DFT results

DFT-PBEsol predicts that Ga7AlN8 (Cm) has a V/N of 11.2 Å^3/atom.

DFT-r2SCAN predicts that Sn₂Pb₂SeTe₃ (#139) has a V/N of 32.5 Å^3/atom.